Calculated properties

| crystal | system | functional | remark | core-level P 2p3/2 binding energy (from the vacuum level of the adsorbate-free surface, calibrated to one measured line) [eV] | core-level P 2p3/2 binding-energy shift (relative to the substrate's own line) [eV] | initial-state part of the P 2p3/2 shift (relative to the substrate's own line) [eV] | final-state (screening) part of the P 2p3/2 shift (relative to the substrate's own line) [eV] |
|---|---|---|---|---|---|---|---|
| clean InP(110) slab | surface P atom (bonded to 3 In, and to Si of the adsorbate; 0.4 Å below the adsorbate-free surface's top heavy atom) beside reacted Si2Cl6 (split into Cl5Si2 (on P) and Cl (on In)), 0.68 nm⁻² coverage | r2SCAN ΔSCF on r2SCAN+rVV10 geometries | its lab check passed, but had no case like this; other products may be lower | 133.92 | 0.60 | 0.24 | 0.36 |